Calculated properties

formula & case & functional & remark & ionisation energy of occupied level 6, counted from the highest, degenerate levels grouped [eV] & ionisation energy of occupied level 7, counted from the highest, degenerate levels grouped [eV] \\
\hline
gaseous NH2Cl & name: chloroamine & G0W0@ωB97X-D3(BJ)//ωB97X-D3(BJ) & not checked against measurements & 24.3 & 29.6 \\